Computed values

- Ba<sub>2</sub>IrO<sub>6</sub> (Fm-3m), (110) slab, 5.7 Å slab: r2SCAN average nearest-neighbor distance 2.044 Å, slab thickness between the outermost nuclei 5.196 Å, shortest interatomic distance 1.798 Å
- MgNb2Ir2 (P4/mbm), (100) surface, 7.6 Å film: r2SCAN surface energy γ 2.62 J m-2
- Sc<sub>4</sub>GaAl<sub>3</sub>N<sub>8</sub> (Cm), Y on the Sc site (YSc) (site 4 of 4), site fraction 1/8: r2SCAN a-axis lattice constant 11.55 Å, lattice constant b 3.358 Å, c 11.56 Å, mean distance between the dopant and its 4 nearest neighbours 2.204 Å, relative change in volume per atom 2.043 %
- Ta<sub>3</sub>N<sub>5</sub> (Cmcm), vanadium on the Ta site (site 2 of 2), site fraction 1/18: rev-vdW-DF2 computed widest DOS gap near the Fermi level E<sub>F</sub> 1.139 eV, computed E<sub>gap</sub> (HOMO-LUMO) 1.139 eV
- TlCdSb, (010) film, about 10 Å thick: HISS+SOC (remark: doubtful: this k-mesh is coarse for a metal) E<sub>vac</sub> − E<sub>CBM</sub> 3.89 eV
- Mo<sub>4</sub>Cr<sub>5</sub> (I4/mmm), (110) slab, 18.9 Å slab: r2SCAN near-Fermi-level density of states (DOS, window half-width ≈ 0.2 eV) 0.781 states/eV per atom
- ZrRuSi (Cc), neutral Ru-on-Si antisite defect (RuSi) (next to 6 Ru and 3 Zr), periodic cell with 36 atoms: r2SCAN average outward relaxation of the first-neighbor shell around the defect 0.029 Å, maximum atomic displacement in the host lattice 0.392 Å
- BaCo2F6 (P-31m), (11-20) surface, 10.6 Å film: HSE06 surface energy γ 0.48 J m-2
- Sr<sub>2</sub>Cu (I4/mcm), (100) slab, 11.4 Å slab: r2SCAN near-Fermi-level density of states (DOS, window half-width ≈ 0.2 eV) 0.787 states/eV per atom
- cubic double perovskite Sr<sub>2</sub>AlNbO<sub>6</sub>, Ir on the Al site (IrAl), site fraction 1/4: HSE06 computed widest DOS gap near the Fermi level E<sub>F</sub> 3.223 eV, computed E<sub>gap</sub> (HOMO-LUMO) 3.223 eV
- Bi<sub>5</sub>SbS<sub>3</sub>Te<sub>6</sub> (Cm), sheet, number of layers: 1: HISS+SOC (remark: doubtful) ionization potential (IP) 5.53 eV
- SrCaMnSe<sub>3</sub> (Cmcm), neutral Se-site vacancy (VSe) (6-fold site), periodic cell with 36 atoms: PBE0 (remark: not the ground state) computed widest DOS gap near the Fermi level E<sub>F</sub> 2.345 eV, computed E<sub>gap</sub> (HOMO-LUMO) 2.345 eV, net magnetic moment of the simulation cell (spin only) 30 Bohr magnetons, maximum spin magnetic moment on a single atom 4.510 Bohr magnetons